Simulation summary

amorphous Ga-Zn oxide (Ga:Zn = 1:5), O atom (neighbours Ga at 1.80 Å (which has 4 O), Ga at 1.83 Å (4 O), Zn at 2.14 Å (3 O); 3.13 Å from the defect) at interstitial H (charge -1; as H on metal; nearest metals Zn at 1.6 Å, Zn at 1.8 Å, Zn at 3.1 Å, Zn at 3.2 Å and Ga at 3.3 Å); r2SCAN ΔSCF (remark: not checked against measurements; a learned potential made the glass; usually not the lowest form at this charge; without the cell's charged background, about 0.2 eV higher per unit of positive charge); XPS chemical shift ΔEb of the O 1s level relative to its mean in the defect-free film 0.09 eV
rhombohedral lanthanum aluminium oxide, Hf at the Al position (Hf_Al), charge +1, atom: O with 1 Al at 1.85 Å, 1 Hf at 2.02 Å and 4 La at 2.53 to 3.01 Å, 2.0 Å from the defect; HSE06 ΔSCF on r2SCAN geometries (remark: such values missed their lab check); O 1s binding energy shift with respect to the pristine bulk 0.46 eV
a-InGaZnO (In:Ga:Zn = 2:3:1), O atom (neighbours Ga at 1.89 Å (which has 5 O), In at 2.12 Å (5 O), In at 2.34 Å (6 O), In at 2.42 Å (4 O); 2.52 Å from the defect) at an O vacancy (charge 0; the missing O was bonded to 2 In, 1 Ga and 1 Zn; nearest metals In at 1.9 Å, Ga at 2.2 Å, Zn at 2.4 Å, In at 2.8 Å and Ga at 3.5 Å); LAK ΔSCF on r2SCAN geometries (remark: not checked against measurements; a learned potential made the glass); XPS chemical shift ΔEb of the O 1s level relative to its mean in the defect-free film 0.14 eV
a-HfO2-coated a-InGaZn4O7, O atom (bonded to 1 Ga at 1.88 Å, 2 Zn at 1.97 to 2.02 Å and 1 Hf at 2.30 Å; 2.6 Å from the defect's centre; 0.8 Å into the amorphous InGaZn4O7 from the interface) at an O vacancy with added F (charge +1; 1.8 Å into the amorphous HfO2 from the interface) in a stack; HSE06 ΔSCF (remark: atoms' shifts narrowly missed their lab check; one small model of the interface); O 1s binding energy shift relative to the average inside the defect-free amorphous InGaZn4O7 0.62 eV
unfunctionalized (10-10) face of ZnO in the wurtzite structure, O atom (in ClMoO2; bonded to Mo, and to Zn of the surface) of reacted MoO2Cl2 (split into ClMoO2 (on O and Zn) and Cl (on Zn)), areal coverage of 0.75 per square nanometer; r2SCAN ΔSCF on r2SCAN+rVV10 geometries (remark: not checked against measurements; other products may be lower); O 1s core-electron binding energy shift (ΔCEBE) relative to O bound to Mo in an isolated MoO2Cl2 molecule -2.84 eV; initial-state component of the O 1s binding energy shift with respect to O bound to Mo in gaseous MoO2Cl2 -1.35 eV; final-state contribution to the O 1s core-level shift relative to O bonded to Mo in gas-phase MoO2Cl2 -1.49 eV
Al2O3/cation-terminated In0.5Ga0.5As(001), O atom (bonded to 3 Al at 1.72 to 1.88 Å; 3.5 Å from the defect's centre; 2.8 Å into the amorphous Al2O3 from the interface) at a Ga dangling bond (backed by two As and one O) with added F (charge 0; at the interface) in a stack; PBEsol ΔSCF on HSE06 geometries (remark: atoms' shifts narrowly missed their lab check; one small model of the interface; the alloy is an ordered stand-in); O 1s binding energy shift relative to the average inside the defect-free amorphous Al2O3 -1.08 eV; O 1s core-level shift in the initial-state approximation, relative to the average for atoms inside the amorphous Al2O3 in the absence of the defect -1.09 eV; total minus initial-state O 1s BE shift, both measured from the mean line inside the amorphous Al2O3 with the defect absent 0.01 eV
a-Al2O3-coated a-SiO2, O atom (bonded to 2 Al at 1.71 to 1.72 Å with an angle of 167°; 3.3 Å from the defect's centre; 4.7 Å into the amorphous Al2O3 from the interface) at an O vacancy with added 2 H (charge +4; 2.0 Å into the amorphous Al2O3 from the interface) in a stack; HSE06 ΔSCF (remark: atoms' shifts narrowly missed their lab check; one small model of the interface; includes a wider rearrangement of the stack; an unsure alignment; atoms move off their sites; the passivant doesn't stay bonded at the defect); O 1s BE shift vs. the same atom without the defect 2.47 eV
non-crystalline Ga-Zn oxide of metal composition Ga:Zn = 5:1, O atom (of a hydroxyl; neighbours Ga at 1.96 Å (which has 5 O), Ga at 1.97 Å (5 O); H at 1.005 Å; 1.01 Å from the defect) at interstitial H (charge +1; as a hydroxyl; nearest metals Ga at 2.3 Å, Ga at 2.4 Å, Ga at 2.5 Å, Ga at 2.6 Å and Ga at 3.4 Å); HSE06 ΔSCF on r2SCAN geometries (remark: a learned potential made the glass; includes a lasting rearrangement of the glass; without the cell's charged background, about 0.2 eV higher per unit of positive charge); XPS chemical shift ΔEb of the O 1s level relative to its mean in the defect-free film 0.96 eV
non-crystalline Ga-Zn oxide of metal composition Ga:Zn = 1:2, O atom (neighbours Ga at 1.85 Å (which has 4 O), Ga at 1.90 Å (4 O), Zn at 1.94 Å (4 O); 2.88 Å from the defect) at an O vacancy (charge +2; the missing O was bonded to 1 Ga and 3 Zn; nearest metals Zn at 2.1 Å, Ga at 2.3 Å, Zn at 2.5 Å, Zn at 2.7 Å and Zn at 2.9 Å); r2SCAN ΔSCF (remark: not checked against measurements; a learned potential made the glass; includes a lasting rearrangement of the glass; without the cell's charged background, about 0.2 eV higher per unit of positive charge); XPS chemical shift ΔEb of the O 1s level relative to its mean in the defect-free film 0.83 eV
a-HfO2-coated a-InGa3Zn2O8, O atom (bonded to 1 H at 0.97 Å and 1 Ga at 1.88 Å with an angle of 107°; bonded to the added H; 6.2 Å into the amorphous InGa3Zn2O8 from the interface) at an O vacancy with added 2 H (charge +4; 6.2 Å into the amorphous InGa3Zn2O8 from the interface) in a stack; PBEsol ΔSCF on HSE06 geometries (remark: atoms' shifts narrowly missed their lab check; one small model of the interface; includes a wider rearrangement of the stack; atoms move off their sites; the passivant doesn't stay bonded at the defect); O 1s BE shift vs. the same atom without the defect 1.26 eV; initial-state component of the O 1s CLS vs. the same atom in the defect-free cell 0.73 eV; O 1s ΔBE, final-state part (with defect minus without, same atom) 0.53 eV
non-crystalline In-Zn oxide of metal composition In:Zn = 1:2, O atom (of a hydroxyl; neighbours Zn at 1.95 Å (which has 4 O), Zn at 1.97 Å (4 O), Zn at 2.03 Å (4 O); H at 1.028 Å; 1.03 Å from the defect) at interstitial H (charge +1; as a hydroxyl; nearest metals Zn at 2.3 Å, Zn at 2.4 Å, Zn at 2.6 Å, Zn at 2.6 Å and Zn at 2.6 Å); r2SCAN ΔSCF (remark: a learned potential made the glass; without the cell's charged background, about 0.2 eV higher per unit of positive charge); XPS chemical shift ΔEb of the O 1s level relative to its mean in the defect-free film 1.76 eV
amorphous Al2O3 on amorphous In3GaZn2O8, O atom (bonded to 1 Al at 1.86 Å and 2 In at 2.02 to 2.15 Å; 4.6 Å from the defect's centre; 0.6 Å into the amorphous In3GaZn2O8 from the interface) at an O vacancy (charge 0; 1.2 Å into the amorphous Al2O3 from the interface) in a stack; PBEsol ΔSCF on HSE06 geometries (remark: atoms' shifts narrowly missed their lab check; one small model of the interface); O 1s BE shift vs. the same atom without the defect -0.02 eV; initial-state component of the O 1s CLS vs. the same atom in the defect-free cell -0.02 eV; O 1s ΔBE, final-state part (with defect minus without, same atom) 0.00 eV
a-InGaZnO (In:Ga:Zn = 1:4:1), O atom (of a hydroxyl; neighbours Ga at 1.94 Å (which has 5 O), Ga at 1.95 Å (5 O); H at 0.969 Å; 0.97 Å from the defect) at interstitial H (charge +1; as a hydroxyl; nearest metals Ga at 2.5 Å, Ga at 2.6 Å, Ga at 2.6 Å, Ga at 3.1 Å and Ga at 3.2 Å); HSE06 ΔSCF on r2SCAN geometries (remark: a learned potential made the glass; without the cell's charged background, about 0.2 eV higher per unit of positive charge); XPS chemical shift ΔEb of the O 1s level relative to its mean in the defect-free film 1.06 eV
monoclinic ZrO2 (P21/c), Ta on Zr's site next to a vacancy of Zr, charge -3, atom: O with 1 Ta at 1.89 Å and 1 Zr at 2.00 Å, 1.9 Å from the defect; HSE06 ΔSCF on r2SCAN geometries (remark: such values missed their lab check); O 1s binding energy shift with respect to the corresponding site in the pristine bulk -0.75 eV; O 1s XPS chemical shift vs. the mean of all oxygen sites in the defect-free crystal -1.00 eV
Ga2O3 with an amorphous structure, O atom (of a hydroxyl; neighbours Ga at 1.88 Å (which has 4 O), Ga at 1.94 Å (5 O); H at 0.976 Å; 0.98 Å from the defect) at interstitial H (charge +1; as a hydroxyl; nearest metals Ga at 2.4 Å, Ga at 2.5 Å, Ga at 3.0 Å, Ga at 3.1 Å and Ga at 3.2 Å); HSE06 ΔSCF on r2SCAN geometries (remark: a learned potential made the glass; without the cell's charged background, about 0.2 eV higher per unit of positive charge); XPS chemical shift ΔEb of the O 1s level relative to its mean in the defect-free film 2.02 eV
nitrided SiO2 on the polar faces of 4H-SiC, O atom (bonded to 2 Si at 1.58 to 1.69 Å with an angle of 145°; 2.3 Å from the defect's centre; 0.9 Å into the amorphous SiO2 from the interface at the C face (000-1) of 4H-SiC) at interstitial H (charge -1; 0.2 Å into the amorphous SiO2 from the interface at the C face (000-1) of 4H-SiC) in a stack; r2SCAN ΔSCF on HSE06 geometries (remark: atoms' shifts narrowly missed their lab check; one small model of the interface; atoms move off their sites); O 1s binding energy shift relative to the average inside the defect-free amorphous SiO2 -1.85 eV
a-InGaZnO (In:Ga:Zn = 4:1:1), O atom (of a hydroxyl; neighbours Ga at 1.94 Å (which has 4 O), In at 2.20 Å (3 O), In at 2.32 Å (6 O); H at 1.019 Å; 1.02 Å from the defect) at interstitial H (charge -1; as a hydroxyl; nearest metals Ga at 2.5 Å, Ga at 2.5 Å, In at 2.6 Å, In at 2.7 Å and In at 2.8 Å); r2SCAN ΔSCF (remark: a learned potential made the glass; the structure isn't a minimum in HSE06; metals trap two of the electrons, and in HSE06 such forms are almost never as stable as charge +1; without the cell's charged background, about 0.2 eV higher per unit of positive charge); XPS chemical shift ΔEb of the O 1s level relative to its mean in the defect-free film 1.97 eV
C-type yttrium sesquioxide, Si–vacancy defect pair (Si_Y–V_O), charge +3, on the Y site with 6 O at 2.25 to 2.33 Å, atom: O with 1 Si at 1.67 Å and 3 Y at 2.37 to 2.94 Å, 1.7 Å from the defect; HSE06 ΔSCF on r2SCAN geometries (remark: such values missed their lab check); O 1s binding energy shift with respect to the pristine bulk 1.81 eV
non-crystalline Ga-Zn oxide of metal composition Ga:Zn = 2:1, O atom (neighbours Ga at 1.85 Å (which has 4 O), Ga at 1.87 Å (4 O), Ga at 1.97 Å (5 O)) (the higher in initial-state shift of 2 such), undefected host, quenched structure no. 3; HSE06 ΔSCF on r2SCAN geometries (remark: not checked against measurements; a learned potential made the glass); XPS chemical shift ΔEb of the O 1s level relative to its mean in the defect-free film 0.75 eV
a-HfO2-coated a-In3GaZn2O8, O atom (bonded to 3 Hf at 2.00 to 2.10 Å; 2.3 Å from the defect's centre; 3.2 Å into the amorphous HfO2 from the interface) at an O vacancy (charge +2; 5.5 Å into the amorphous HfO2 from the interface) in a stack; r2SCAN ΔSCF on HSE06 geometries (remark: atoms' shifts narrowly missed their lab check; one small model of the interface; includes a wider rearrangement of the stack; atoms move off their sites; not converged with the cell's size); O 1s BE shift vs. the same atom without the defect 0.42 eV
a-InGaZnO (In:Ga:Zn = 10:1:1), O atom (neighbours Ga at 1.86 Å (which has 4 O), In at 2.18 Å (5 O), In at 2.41 Å (5 O), In at 2.42 Å (6 O); 2.45 Å from the defect) at interstitial H (charge -1; as H on metal; nearest metals In at 1.9 Å, In at 2.1 Å, Ga at 2.3 Å, Ga at 2.6 Å and In at 2.8 Å); HSE06 ΔSCF on r2SCAN geometries (remark: not checked against measurements; a learned potential made the glass; usually not the lowest form at this charge; without the cell's charged background, about 0.2 eV higher per unit of positive charge); XPS chemical shift ΔEb of the O 1s level relative to its mean in the defect-free film 0.33 eV
monoclinic-phase (001) HfO2 on top of a-SiO2, O atom (bonded to 1 Si at 1.62 Å and 2 Hf at 2.08 to 2.48 Å; 2.8 Å from the defect's centre; 0.2 Å into the monoclinic HfO2 from the interface) at an O vacancy (charge 0; 0.6 Å into the amorphous SiO2 from the interface) in a stack; r2SCAN ΔSCF on HSE06 geometries (remark: atoms' shifts narrowly missed their lab check; one small model of the interface); O 1s core-level shift relative to the mean binding energy inside the defect-free monoclinic HfO2 0.43 eV
a-InGaZnO (In:Ga:Zn = 2:1:2), O atom (neighbours Zn at 1.96 Å (which has 4 O), Zn at 2.09 Å (4 O), In at 2.18 Å (5 O), In at 2.20 Å (5 O)), undefected host, quenched structure no. 5; HSE06 ΔSCF on r2SCAN geometries (remark: not checked against measurements; a learned potential made the glass); XPS chemical shift ΔEb of the O 1s level relative to its mean in the defect-free film -0.20 eV
baddeleyite-type hafnium(IV) oxide, Sn–Y defect pair (Sn_Hf–Y_Hf), charge -1, atom: O with 1 Sn at 1.99 Å, 1 Hf at 2.08 Å and 1 Y at 2.19 Å, 2.0 Å from the defect; PBEsol ΔSCF on r2SCAN geometries (remark: such values missed their lab check); O 1s binding energy shift with respect to the corresponding site in the pristine bulk -0.39 eV; O 1s XPS chemical shift vs. the mean of all oxygen sites in the defect-free crystal -0.63 eV
SiO2 on the polar planes of Al0.25Ga0.75N, O atom (bonded to 1 Si at 1.64 Å and 2 Ga at 1.95 to 2.10 Å; 2.1 Å from the defect's centre; 0.6 Å into the amorphous SiO2 from the interface at the metal face (0001) of Al0.25Ga0.75N) at a Ga dangling bond (backed by three N) (charge +1; 0.7 Å into the Al0.25Ga0.75N from the interface at the metal face (0001) of Al0.25Ga0.75N) in a stack; r2SCAN ΔSCF on HSE06 geometries (remark: atoms' shifts narrowly missed their lab check; one small model of the interface); O 1s binding energy shift relative to the average inside the defect-free amorphous SiO2 -0.23 eV
bare NiSi(010), in the setting Pnma, whose b is the shortest axis, O atom (bonded to C, and to Si of the surface) of intact adsorbed HCHO, coverage 0.89 per nm²; PBEsol ΔSCF on r2SCAN+rVV10 geometries (remark: not checked against measurements; the thin slab distorts; the surface is metastable, as it has a lower form); ΔBE(O 1s) vs. O bonded to C in HCHO(g) (adsorbate-free surface work function Φ added) -3.67 eV
amorphous SiO2 on amorphous InGaZnO4, O atom (bonded to 1 H at 0.96 Å and 2 In at 2.10 to 2.19 Å; bonded to the added H; 4.0 Å into the amorphous InGaZnO4 from the interface) at an O vacancy with added 2 H (charge +4; 6.0 Å into the amorphous InGaZnO4 from the interface) in a stack; PBEsol ΔSCF on HSE06 geometries (remark: atoms' shifts narrowly missed their lab check; one small model of the interface; includes a wider rearrangement of the stack; an unsure alignment; the passivant doesn't stay bonded at the defect); O 1s binding energy shift relative to the average inside the defect-free amorphous InGaZnO4 1.77 eV; O 1s core-level shift in the initial-state approximation, relative to the average for atoms inside the amorphous InGaZnO4 in the absence of the defect 1.09 eV; total minus initial-state O 1s BE shift, both measured from the mean line inside the amorphous InGaZnO4 with the defect absent 0.68 eV
hexagonal lanthanum sesquioxide (P-3m1, No. 164), Al–Sr defect pair (Al_La–Sr_La), charge -1, atom: O with 1 Al at 1.79 Å, 2 La at 2.49 to 2.50 Å and 1 Sr at 2.79 Å, 1.8 Å from the defect; PBEsol ΔSCF on r2SCAN geometries (remark: such values missed their lab check); O 1s binding energy shift with respect to the corresponding site in the pristine bulk 0.12 eV; O 1s XPS chemical shift vs. the mean of all oxygen sites in the defect-free crystal 0.25 eV
In2O3 with an amorphous structure, O atom (neighbours In at 2.00 Å (which has 4 O), In at 2.13 Å (6 O), In at 2.14 Å (6 O); 2.74 Å from the defect) at an O vacancy (charge +2; the missing O was bonded to 4 In; nearest metals In at 2.3 Å, In at 2.5 Å, In at 2.5 Å, In at 2.7 Å and In at 3.7 Å); HSE06 ΔSCF on r2SCAN geometries (remark: not checked against measurements; a learned potential made the glass; without the cell's charged background, about 0.2 eV higher per unit of positive charge); XPS chemical shift ΔEb of the O 1s level relative to its mean in the defect-free film 0.31 eV
Si(001)–Al2O3 interface, O atom (bonded to 1 Si at 1.58 Å and 1 Al at 1.77 Å with an angle of 148°; 3.0 Å from the defect's centre; 0.2 Å into the amorphous Al2O3 from the interface) at a Si dangling bond (backed by two Si and one O) with P in place of the Si (charge -2; 0.5 Å into the Si from the interface) in a stack; PBEsol ΔSCF on HSE06 geometries (remark: atoms' shifts narrowly missed their lab check; one small model of the interface; includes a wider rearrangement of the stack; the defect has rebonded away from its first site); O 1s binding energy shift relative to the average inside the defect-free amorphous Al2O3 -2.27 eV; O 1s core-level shift in the initial-state approximation, relative to the average for atoms inside the amorphous Al2O3 in the absence of the defect -1.47 eV; total minus initial-state O 1s BE shift, both measured from the mean line inside the amorphous Al2O3 with the defect absent -0.80 eV
Si4O5N2 on Si(001), O atom (bonded to 2 Si at 1.63 to 1.64 Å with an angle of 130°; 0.2 Å from the defect's centre; 3.2 Å into the amorphous Si4O5N2 from the interface) at an N vacancy (charge 0; spin moment 1 μB; 3.0 Å into the amorphous Si4O5N2 from the interface) in a stack; r2SCAN ΔSCF on HSE06 geometries (remark: atoms' shifts narrowly missed their lab check; one small model of the interface; the mean of any spin-split line; atoms move off their sites); O 1s BE shift vs. the same atom without the defect 0.25 eV
a-Al2O3-coated a-InGa3Zn2O8, O atom (bonded to 2 Al at 1.80 to 1.88 Å, 1 Ga at 1.86 Å and 1 Zn at 1.99 Å; 4.6 Å from the defect's centre; 0.1 Å into the amorphous Al2O3 from the interface) at an O vacancy (charge +2; 0.2 Å into the amorphous InGa3Zn2O8 from the interface) in a stack; r2SCAN ΔSCF on HSE06 geometries (remark: atoms' shifts narrowly missed their lab check; one small model of the interface; includes a wider rearrangement of the stack); O 1s binding energy shift relative to the average inside the defect-free amorphous Al2O3 0.84 eV